Within BLYP, a molybdenum substitutional on niobium in NbAg3S2Se2 (#35) (1 out of 4) is found to have a net magnetic moment of the simulation cell (spin only) of 1 Bohr magnetons and a highest spin moment of any atom of 0.720 Bohr magnetons.

A gallium substitutional on silicon (next to 4 C) in Sn2Si3C2Ge3 (#119) (1 out of 15) was studied in hybrid DFT (HSE06), where its substitutional energy equals -0.9 eV.

A neutral barium vacancy (9-fold site) in Ba3SeO6 (#148) (30-atom simulation cell) was studied in DFT (PBEsol), where its net magnetic moment of the simulation cell (spin only) equals 1.996 Bohr magnetons and its highest spin moment of any atom equals 0.226 Bohr magnetons.

Within rev-vdW-DF2, ordered Hf0.8Zr0.2Se2 (#12) is found to have a V/N of 25 Å³/atom.